formula  symmetry  case  functional  remark  result
ordered Si0.5Ge0.5  P63/mmc  -  DFT-r2SCAN  doubtful  DOS within ~0.2 eV of E_F 0.314 states/eV per atom
GeSc2S2Te2  R3m  at 1.5 GPa  DFT-r2SCAN  -  DOS within ~0.2 eV of E_F 0.818 states/eV per atom
LaBiTi2O6  P4/mmm  -  LAK  -  DOS within ~0.2 eV of E_F 0.660 states/eV per atom
CoNiAl  I4mm  -  DFT-PBE  -  DOS within ~0.2 eV of E_F 1.417 states/eV per atom; mean Fermi speed 1.825 10⁵ m/s; spin polarization near E_F -62.84 %; largest on-site spin moment 0.978 μ_B
Cu3GeSe4  -  two-dimensional (2D) nanosheet, on the lattice of Sn3GeSe4  DFT (LDA)  -  DOS within ~0.2 eV of E_F 0.516 states/eV per atom
BaCaRu2O6  P4/mmm  on the lattice of BaCaSn2O6  DFT-PBEsol  -  DOS within ~0.2 eV of E_F 0.497 states/eV per atom; spin polarization near E_F -1.56 %; largest on-site spin moment 1.395 μ_B
FeCoB2  P21/m  -  WC  -  DOS within ~0.2 eV of E_F 0.473 states/eV per atom; largest on-site spin moment 0.836 μ_B
BiVSe4  Cmmm  -  r2SCAN+rVV10  -  DOS within ~0.2 eV of E_F 0.645 states/eV per atom; spin polarization near E_F 34.97 %; largest on-site spin moment 1.282 μ_B
RbYAl8  C2/m  +0.5% biaxial strain in the (010) plane  optB88-vdW  doubtful  DOS within ~0.2 eV of E_F 0.260 states/eV per atom
LaFe3Sn2  P6/mmm  -0.8% biaxial strain in the (0001) plane  DFT-PBE  -  DOS within ~0.2 eV of E_F 0.991 states/eV per atom; spin polarization near E_F -19.95 %; largest on-site spin moment 2.301 μ_B; energy difference ΔE with respect to the unstrained lattice 1.716 meV per atom; mean biaxial stress (tension positive) -1.482 GPa
Ba2MnCrO6  P4/mmm  -  DFT-r2SCAN  not the ground state  DOS within ~0.2 eV of E_F 0.387 states/eV per atom; spin polarization near E_F 100 %; largest on-site spin moment 2.707 μ_B
Au3SbBi2  P3m1  -  LAK  -  DOS within ~0.2 eV of E_F 0.548 states/eV per atom
CrMnB8  C2/m  -  DFT-PBEsol  -  DOS within ~0.2 eV of E_F 0.190 states/eV per atom; spin polarization near E_F 32.45 %; largest on-site spin moment 0.523 μ_B
LaPd2Ge2  I4/mmm  +1% uniaxial strain along [100]  DFT-PBE  -  DOS within ~0.2 eV of E_F 0.539 states/eV per atom; energy difference ΔE with respect to the unstrained lattice 0.593 meV per atom; σ (uniaxial, tension positive) 1.046 GPa
TaW7  P2/m  -2.25% uniaxial strain along [001], other dimensions held  DFT-PBEsol  -  DOS within ~0.2 eV of E_F 0.398 states/eV per atom; energy difference ΔE with respect to the unstrained lattice 15.17 meV per atom; σ (uniaxial, tension positive) -12.56 GPa
FeBN2  P-6m2  -  rev-vdW-DF2  -  DOS within ~0.2 eV of E_F 0.445 states/eV per atom; mean Fermi speed 3.100 10⁵ m/s